DFT results

Within GGA-PBEsol, CuNi4Co3 (#10) is found to have a DOS within ~0.4 eV of EF of 1.268 states/eV per atom, a spin polarization near the Fermi level of -64.34 % and a maximum spin magnetic moment on a single atom of 1.652 Bohr magnetons.
A neutral zinc interstitial (Zn_i) in ZnScY2 (#99) (supercell size: 32 atoms) was studied in r2SCAN meta-GGA, where its DOS within ~0.4 eV of EF equals 1.111 states/eV per atom.